First-principles data

Al/Ir-terminated IrAl(110) surface with adsorbed Al(N(CH3)2)Cl
functional: rev-vdW-DF2
smallest bond length between Al of the adsorbate and Ir of the surface: 2.54 Å
nearest-neighbour distance from adsorbate Al to surface Al: 2.69 Å
smallest bond length between N of the adsorbate and Al of the surface: 2.03 Å
Al–N bond distance in the adsorbate: 1.93 Å
C–N bond distance in the adsorbate: 1.48 Å
Al–Cl bond distance in the adsorbate: 2.13 Å